Calculated properties

Calculations on YAgSe2 (P3m1) (on the lattice of YAgS2) with DFT (PBEsol) yield a calculated smallest valence-to-conduction band gap at the same k-point of 1.767 eV.